| Compound | Case | Theory | Remark | Shorter reacting Ru-C distance at the transition state [Å] | Longer reacting Ru–C bond distance at the saddle point [Å] |
|---|---|---|---|---|---|
| Ru(0001) (clean surface) | reaction Ru(chd)(CO)3 → Ru(chd)(CO)2* + CO* (Ru(chd)(CO)3 = tricarbonyl(1,3-cyclohexadiene)ruthenium) at a full inhibitor layer of trimethoxy(propyl)silane (bound by Si(nPr)(OMe)3 → SiC6H15O3* + ½ H2; 1.9 per nm²), in-plane cell area 1.57 nm² | r2SCAN+rVV10 | the inhibitors move aside, over an unknown barrier | 1.86 | 2.57 |